AM05 run on MoWN2 (P63/mmc), S-on-N substitution, 1-in-16 replacement finished: density of states within about 0.4 eV of the Fermi level = 0.443 states/eV per atom
r2SCAN+D4 run on BiTeI (P63mc), nanosheet, 1-layer slab finished: hole mass (harmonic mean over directions) = 0.748 m_e
SCAN run on epsilon-Fe2N-type W2C finished: density of states within about 0.4 eV of the Fermi level = 0.532 states/eV per atom
r2SCAN+rVV10 run on HZn2PO5 (P-1), Al substituting for Zn (site 1 of 2), 1 in 8 (remark: doubtful: it includes the strain energy of another functional's geometry) finished: substitution energy = -0.73 eV
HSE06@PBE run on HfSnO3 (R-3), nanosheet, thickness of 2 layers finished: ionization energy = 5.48 eV
GGA-PBE run on MgLi (Amm2), neutral H in an interstitial position, biaxially strained by -1.5% in the (10-10) plane, cell of 32 atoms finished: largest shift of a host atom = 0.076 Å
GGA-PBEsol run on TaN, (11-20)-oriented film, approximately 9 Å thick finished: density of states within about 0.2 eV of the Fermi level = 0.530 states/eV per atom
LDA run on portlandite (CaH2O2), nanosheet, thickness of 3 layers finished: ionization energy = 5.07 eV
HSE06@PBE run on GaInSSe (P3m1), nanosheet, thickness of 2 layers (remark: doubtful) finished: ionization energy = 5.95 eV
rev-vdW-DF2 run on CdI2-type FeCl2, nanosheet, thickness of 4 layers finished: mean distance to the nearest neighbour = 2.450 Å, height between the outermost atoms = 20.43 Å, mean spacing of the layers = 5.867 Å
HSE run on TlScS2 (P63/mmc), (11-20) slab, film 9.5 angstroms in thickness finished: calculated smallest direct gap = 2.345 eV
GGA-PBEsol run on Sc2Pt3Si2, (010) film, about 9 Å thick, with Hf for the outermost Sc finished: mean distance to the nearest neighbour = 2.544 Å, height between the outermost atoms = 7.356 Å, distance from a replaced site to the nearest atom of the rest of the film = 2.746 Å